{"formula": "monoclinic tantalum ditelluride", "sg": "C2/m", "case": "nonmagnetic calculation", "xc": "r2SCAN+rVV10", "density [g/cc]": 9.04, "cohesive energy (E_coh) [eV/atom]": 4.88, "electronic DOS g(EF) [per eV per atom]": 0.342, "measured": "TaTe2 (C2/m): density = 9.4 g/cm³"}
{"formula": "ThMnNiGe₂ (thorium manganese nickel germanide)", "sg": "I4̄m2", "xc": "GGA-PBE", "volume [Å^3/atom]": 17.8}
{"formula": "Pd₂HgSb₂ (palladium mercury antimonide)", "sg": "P6₃/mmc", "xc": "r2SCAN+rVV10", "magnetization M [μB/atom]": 0.00}
{"formula": "MgCN₂ (magnesium cyanamide)", "sg": "R3̄m", "xc": "Slack's formula on r2SCAN's elastic constants", "lattice thermal conductivity at room temperature from the Slack model [W/m-K]": 2.4}
{"formula": "CaLa₂S₄ (calcium lanthanum sulfide)", "sg": "I4̄2d", "xc": "r2SCAN+rVV10", "ΔHf [eV/atom]": -2.52}
{"formula": "HgCd₃O₄ (mercury cadmium oxide)", "sg": "C2", "xc": "r2SCAN meta-GGA", "ΔHf [eV/atom]": -1.04}
{"formula": "LaFeN₂ (lanthanum iron nitride)", "sg": "I4̄2d", "xc": "r2SCAN meta-GGA", "remark": "the magnetic order is undecided", "magnetization M [μB/atom]": 0.00}
{"formula": "WMoTe₄ (tungsten molybdenum telluride)", "sg": "Pmma", "case": "compare: mixture", "xc": "RPBE against the same mixture", "energy above the competing-phase mixture (RPBE) [meV/atom]": 13}
{"formula": "Os2VAl", "sg": "Fm-3m", "xc": "r2SCAN meta-GGA", "density [g/cc]": 14.12, "formation energy ΔEcp relative to the most competing phases [meV/atom]": -96, "cohesive energy (E_coh) [eV/atom]": 6.70, "electronic DOS g(EF) [per eV per atom]": 0.16}
{"formula": "Fe₇As (iron arsenide)", "sg": "C2/m", "xc": "r2SCAN meta-GGA", "density [g/cc]": 8.05, "formation energy ΔEcp relative to the most competing phases [meV/atom]": 8, "cohesive energy (E_coh) [eV/atom]": 4.48, "electronic DOS g(EF) [per eV per atom]": 0.44}
{"formula": "Cr2TiTe4", "sg": "C2/m", "xc": "GGA-PBE", "ΔHf [eV/atom]": -0.35}
{"formula": "ZnNH (zinc imide)", "sg": "Cc", "xc": "r2SCAN meta-GGA", "ΔHf [eV/atom]": -0.17}